[DFT-r2SCAN] tetragonal Zn₂Co₂ErC (#123): formation energy = -0.20 eV atom⁻¹
[DFT-HSE06] monoclinic Sc₂Y₂Te₃Se₂S₂ (#10): theoretical smallest valence-to-conduction band separation at the same k-point = 1.22 eV
[DFT-r2SCAN] RbSb2O4(PO4) (C2/c): κ-weighted median phonon MFP (r2SCAN, BTE, 300 K) = 12.6 nm, four-phonon contribution to the total scattering rate of heat-carrying phonons at 300 K (BTE, r2SCAN) = 11.0 %
[r2SCAN+rVV10] Cd3SiAs3 (P2/c): net magnetization = 0.00 μB/atom
[HSEsol] trigonal ScHgCsSe₃ (#156): formation energy = -1.27 eV atom⁻¹
[DFT-r2SCAN] Ta4Fe5Sb4 (P-43m): incompressibility = 189 GPa
[DFT-r2SCAN] Cs4ZnGa2SnTe8 (Cc): theoretical band-gap energy = 1.04 eV
[r2SCAN+U+rVV10] rhombohedral NiMgO₂ (#166), temperature: 300: four-phonon scattering fraction for heat-carrying modes at 300 K from the Boltzmann transport equation with r2SCAN+U = 5.6 %, Λ_50 (r2SCAN+U phonon BTE, 300 K) = 41.9 nm
[r2SCAN+rVV10] monoclinic NaGeTaO₅ (#15): modulus of elasticity in shear = 52 GPa, Young's modulus = 133 GPa
[DFT-r2SCAN] AlSi2C2N (R3m): density ρ = 3.23 g/cm^3, signed distance to the hull of all other phases (positive above) = 35 meV per atom, energy of cohesion = 6.20 eV atom⁻¹
[strained cells' stresses (r2SCAN+rVV10)] Sb2TeSe2 (Pnma), temperature: 600, bands: hse06, carriers: electrons, doping: 19: longitudinal modulus C_L as entered in AMSET = 34 GPa
[r2SCANh] orthorhombic HgAsP (#33): formation energy = 0.03 eV atom⁻¹
[DFT-HSE06] rhombohedral ordered In₀.₅Ga₀.₅Te (#160): theoretical band-gap energy = 1.07 eV
[r2SCAN+D4] HfO(SeO3) (Pnma): formation energy = -2.33 eV atom⁻¹
[DFT-r2SCAN] γ-MoC (#187), spin-orbit: if heavy: r2SCAN resistivity of a square wire of width 8 nm at 300 K, including any spin-orbit correction = 22.5 micro-ohm cm
[DFT-r2SCAN] tetragonal FeMnLiSiN₄ (#82): density ρ = 4.07 g/cm^3, signed distance to the hull of all other phases (positive above) = 157 meV per atom, energy of cohesion = 4.75 eV atom⁻¹, electronic density of states at the Fermi level N(E_F) = 0.40 per eV per atom